First-principles data

When CdGeAs2 (phase not stated) is measured, the band gap is 0.53 eV (crystalline state, from electrical measurements). At the HSE06 level, CdGeAs2 (P-4m2) shows a calculated bandgap energy of 0.00 eV.
At the r2SCAN+SOC level, CoTa4P (I422) shows an average volume per atom of 15.3 Å³/atom.
According to r²SCAN, TiPd2Sb (P4/mmm) has a heat of formation of -0.52 eV atom⁻¹.
According to r²SCAN, BaSiP2O8 (C2/m) has a wavenumber of the lowest-lying optical phonon at the Brillouin zone centre (negative if imaginary) of 88.58 cm^-1, a relative permittivity εr (electronic contribution, averaged over directions) of 2.724 and a n∞ (orientational average) of 1.651.